Calculated properties

Q: What does rev-vdW-DF2 give for the reaction Ni(PF3)4(g) + SiHCl3(g) + H2(g) → NiSi(s) + 4 PF3(g) + 3 HCl(g) (remark: this method missed its lab check, putting depositions too far uphill)?
A: The reaction free energy with each gas at 1 bar (200 °C) is -0.11 eV, the reaction free energy with each gas at 1 bar (300 °C) is -0.72 eV and the reaction free energy with each gas at 1 bar (400 °C) is -1.33 eV.